[r2SCAN+rVV10] strontium(10-10)/Ba₂ZrO₄(001): minimum interfacial distance = 2.42 Å, interfacial dipole shift = 1.98 eV
[r2SCAN+rVV10] R-3c AlF3(11-20) on P63/mmc Ru(10-10) (remark: this method missed its lab check): static relative permittivity of the film normal to the interface = 4.77